| compound | functional | remark | result |
|---|---|---|---|
| amorphous Si62B38 oxide | r²SCAN+rVV10 | a learned potential made the glass | density (d) 2.091 g cm⁻³; Young's modulus 46.2 GPa; average cation coordination number 3.61; mean nearest-neighbour bond distance 1.539 angstrom; energy of formation from the elements -2.82 eV/atom |
| a-Ge44Sb21S23Se12 | r²SCAN+rVV10 | a learned potential made the glass | density (d) 4.743 g cm⁻³; Young's modulus 39.7 GPa; mean coordination number 3.13; mean nearest-neighbour bond distance 2.512 angstrom; energy of formation from the elements -0.0460 eV/atom |
| a-Si0.53Mg0.47O0.797N0.489 | r²SCAN+rVV10 | a learned potential made the glass | density (d) 2.899 g cm⁻³; Young's modulus 140 GPa; average cation coordination number 4.38; mean nearest-neighbour bond distance 1.888 angstrom; energy of formation from the elements -2.24 eV/atom |
| amorphous 90.7HfO2-9.3Sc2O3 (mol%) | r²SCAN+rVV10 | a learned potential made the glass | density (d) 8.608 g cm⁻³; Young's modulus 145 GPa; average cation coordination number 6.38; mean nearest-neighbour bond distance 2.105 angstrom; energy of formation from the elements -3.75 eV/atom |
| amorphous 38ZrO2-62TeO2 (mol%) | r²SCAN+rVV10 | a learned potential made the glass | density (d) 5.186 g cm⁻³; Young's modulus 54.2 GPa; average cation coordination number 4.82; mean nearest-neighbour bond distance 2.037 angstrom; energy of formation from the elements -2.05 eV/atom |
| amorphous 57.5Ta2O5-42.5MgO (mol%) | r²SCAN+rVV10 | a learned potential made the glass | density (d) 7.185 g cm⁻³; Young's modulus 101 GPa; average cation coordination number 5.62; mean nearest-neighbour bond distance 1.989 angstrom; energy of formation from the elements -3.04 eV/atom |
| amorphous Al68Si20Lu12 oxynitride with 37% N | r²SCAN+rVV10 | a learned potential made the glass | density (d) 4.039 g cm⁻³; Young's modulus 173 GPa; average cation coordination number 4.44; mean nearest-neighbour bond distance 1.886 angstrom; energy of formation from the elements -2.49 eV/atom |
| a-La0.89Hf0.11O0.877N0.452 | r²SCAN+rVV10 | a learned potential made the glass | density (d) 6.427 g cm⁻³; Young's modulus 74.4 GPa; average cation coordination number 5.64; mean nearest-neighbour bond distance 2.425 angstrom; energy of formation from the elements -2.86 eV/atom |
| a-Ge49Se28S23 | r²SCAN+rVV10 | a learned potential made the glass | density (d) 4.246 g cm⁻³; Young's modulus 32.2 GPa; mean coordination number 2.97; mean nearest-neighbour bond distance 2.412 angstrom; energy of formation from the elements -0.145 eV/atom |
| a-Ge17Sn15Te53S15 | r²SCAN+rVV10 | a learned potential made the glass | density (d) 5.269 g cm⁻³; Young's modulus 22.9 GPa; mean coordination number 2.75; mean nearest-neighbour bond distance 2.720 angstrom; energy of formation from the elements -0.0758 eV/atom |
| amorphous Al87Sr13 oxynitride with 21% N | r²SCAN+rVV10 | a learned potential made the glass | density (d) 3.307 g cm⁻³; Young's modulus 137 GPa; average cation coordination number 4.60; mean nearest-neighbour bond distance 1.982 angstrom; energy of formation from the elements -2.80 eV/atom |
| amorphous Ge25Sb14Ga6Se55 | r²SCAN+rVV10 | a learned potential made the glass | density (d) 4.869 g cm⁻³; Young's modulus 24.4 GPa; mean coordination number 2.87; mean nearest-neighbour bond distance 2.519 angstrom; energy of formation from the elements -0.216 eV/atom |
| a-Si0.81Ca0.19O0.905N0.603 | r²SCAN+rVV10 | a learned potential made the glass | density (d) 2.829 g cm⁻³; Young's modulus 129 GPa; average cation coordination number 4.44; mean nearest-neighbour bond distance 1.900 angstrom; energy of formation from the elements -2.24 eV/atom |
| amorphous 65.8SnO2-20.8In2O3-7.4Ga2O3-6Al2O3 (mol%) | r²SCAN+rVV10 | a learned potential made the glass | density (d) 6.357 g cm⁻³; Young's modulus 127 GPa; average cation coordination number 5.56; mean nearest-neighbour bond distance 2.060 angstrom; energy of formation from the elements -1.90 eV/atom |
| Fe68B18W14 amorphous alloy | DFT-r2SCAN | a learned potential made the glass | density (d) 9.687 g cm⁻³; mean coordination number 12.3; mean nearest-neighbour bond distance 2.528 angstrom; energy of formation from the elements 0.121 eV/atom |
| amorphous 36.1Ta2O5-63.9BaO (mol%) | r²SCAN+rVV10 | a learned potential made the glass | density (d) 6.632 g cm⁻³; Young's modulus 51.0 GPa; average cation coordination number 6.53; mean nearest-neighbour bond distance 2.425 angstrom; energy of formation from the elements -3.22 eV/atom |
| amorphous 58Ta2O5-42La2O3 (mol%) | r²SCAN+rVV10 | a learned potential made the glass | density (d) 7.328 g cm⁻³; Young's modulus 89.3 GPa; average cation coordination number 6.54; mean nearest-neighbour bond distance 2.231 angstrom; energy of formation from the elements -3.39 eV/atom |
| amorphous 76.5SiO2-23.5Al2O3 (mol%) | r²SCAN+rVV10 | a learned potential made the glass | density (d) 2.330 g cm⁻³; Young's modulus 74.2 GPa; average cation coordination number 4.06; mean nearest-neighbour bond distance 1.673 angstrom; energy of formation from the elements -3.01 eV/atom |
| a-Ge42Sb24Se34 | r²SCAN+rVV10 | a learned potential made the glass | density (d) 5.234 g cm⁻³; Young's modulus 35.6 GPa; mean coordination number 3.15; mean nearest-neighbour bond distance 2.574 angstrom; energy of formation from the elements -0.0249 eV/atom |
| amorphous Hf0.54Al0.32Y0.14OxNy (N/(N+O) = 0.22) | r²SCAN+rVV10 | a learned potential made the glass | density (d) 7.372 g cm⁻³; Young's modulus 150 GPa; average cation coordination number 5.62; mean nearest-neighbour bond distance 2.085 angstrom; energy of formation from the elements -3.12 eV/atom |
| a-Sb60Te29S11 | r²SCAN+rVV10 | a learned potential made the glass | density (d) 5.733 g cm⁻³; Young's modulus 25.4 GPa; mean coordination number 2.76; mean nearest-neighbour bond distance 2.838 angstrom; energy of formation from the elements 0.0173 eV/atom |
| amorphous Si0.83Sc0.17OxNy (N/(N+O) = 0.25) | a learned potential | - | mass per unit volume 2.674 g cm⁻³; number of atoms per unit volume 75.89 atoms/nm³; average cation coordination number 4.227 |
| amorphous 80HfO2-20MgO (mol%) | r²SCAN+rVV10 | a learned potential made the glass | density (d) 8.652 g cm⁻³; Young's modulus 141 GPa; average cation coordination number 6.12; mean nearest-neighbour bond distance 2.093 angstrom; energy of formation from the elements -3.62 eV/atom |
| amorphous 9.3Ta2O5-90.7TeO2 (mol%) | r²SCAN+rVV10 | a learned potential made the glass | density (d) 5.951 g cm⁻³; Young's modulus 53.7 GPa; average cation coordination number 4.38; mean nearest-neighbour bond distance 1.966 angstrom; energy of formation from the elements -1.48 eV/atom |